formula	case	method	remark	result
N on O's site in amorphous InGaZnO4 of low density (5.24 g/cm³)	at an O site originally bonded to Zn at 2.02 Å, Zn at 2.04 Å, In at 2.22 Å, In at 2.23 Å	DD-PBE0	a learned potential made the glass; not checked against measurements, and a related check on crystals missed; a single hole may be bound too weakly; one site in one model; includes a lasting rearrangement of the glass	(0/+) CTL below the CBM 1.52 eV; (0/+) CTL above the VBM 2.39 eV
free-standing (010) slab of antipolar orthorhombic (Pbca) HfO2 with 6 cation layers	indexed on a 10.0 × 5.2 × 5.0 Å cell, at -3% biaxial strain, bare	PBEsol on r²SCAN+rVV10 geometries	not checked against measurements	surface energy per unit area (mean of both faces, relative to the equally strained crystal) 1.94 J m-2; energy difference ΔE relative to the undeformed monoclinic (P21/c) bulk crystal 596.1 meV per cation; ΔE_bulk of the parent crystal at the same strain vs. the strain-free m-phase (P21/c) 117.6 meV per cation; abs. face-to-face vacuum-level offset 0.00 eV
α-quartz SiO2	B_{Si}-H_{i} pair, charge -1, spin 1/2, about C1 symmetry, nucleus: O with 2 Si at 1.60 to 1.61 Å, 2.38 Å from the atom with the most spin	DFT-HSE06	this charge is never the stable one	principal component of A(¹⁷O) with the smallest absolute value -21.5 MHz; principal component of A(¹⁷O) with the second-largest magnitude -21.6 MHz; ¹⁷O HFC principal value A_ii (greatest in magnitude) -32.1 MHz; core-polarization contribution to the ¹⁷O isotropic hyperfine coupling constant 2.14 MHz